Calculated properties

- strontium metatantalate (SrTa2O6) (space group C2/m, no. 12): GGA-PBEsol calculated band gap 4.06 eV [measured: SrTa2O6 (orthorhombic, Pnma): band gap = 4.4 eV]